| compound | space group | functional | density ρ [g/cc] | average nearest-neighbor distance [Å] | a-axis length [Å] | unit cell dimension c [Å] | first-shell ⟨d⟩ at the Pt site [Å] |
|---|---|---|---|---|---|---|---|
| Ca2Pt4AgSb3 | P-4m2 | r2SCAN | 10.08 | 2.769 | 4.559 | 10.57 | 2.649 |